Formula & Symmetry & System & Functional & Result \\
\hline
ordered Sn$_{0.6}$Si$_{0.4}$ & R$\bar{3}$m & pressurized to 2 GPa & DFT (PBEsol) & mean atomic volume 27.5 Å³ per atom \\
HfP$_{2}$O$_{6}$F$_{2}$ & P$\bar{3}$m1 & - & r2SCAN+D3(BJ) & density ρ 4.270 g/cm^3; mean nearest-neighbor separation 1.560 angstrom; length of lattice vector a 5.410 angstrom; c 5.744 angstrom; mean bond length between the Hf site and its 6 nearest neighbours 2.040 angstrom \\
Pb$_{4}$S$_{3}$ & R$\bar{3}$m & - & DFT (LDA) & computed band gap 0.00 eV \\
Sr$_{3}$Au$_{2}$Sn$_{3}$Pb & P1 & Cm ordering, 33% unlike pairs & PET-OMAD-S (machine-learned potential) & mean atomic volume 28.2 Å³ per atom \\
Ga5AlP2Sb4 & C2 & -2.4% biaxial strain in the (001) plane & DFT (r2SCAN) & length of lattice vector a 17.21 angstrom; b-axis length 5.779 angstrom; c 6.026 angstrom; density ρ 5.125 g/cm^3; mean nearest-neighbor separation 2.451 angstrom; shortest bond length from P to its first coordination sphere 2.370 angstrom \\
Ba$_{3}$CdO$_{4}$ & Cmmm & - & TPSS & computed band gap 1.69 eV \\
Ba$_{2}$SrTi$_{3}$O$_{9}$ & Amm2 & -3% biaxial strain parallel to (010) & DFT (PBEsol) & length of lattice vector a 3.817 angstrom; b-axis length 17.11 angstrom; c 5.469 angstrom; density ρ 6.042 g/cm^3; mean nearest-neighbor separation 2.050 angstrom; shortest bond length from Ba to its first coordination sphere 2.676 angstrom \\
Ca2VO4 & I4/mmm & - & DFT (r2SCAN) & density ρ 3.888 g/cm^3; mean nearest-neighbor separation 2.010 angstrom; length of lattice vector a 3.715 angstrom; c 12.08 angstrom; mean bond length between the V site and its 6 nearest neighbours 1.901 angstrom \\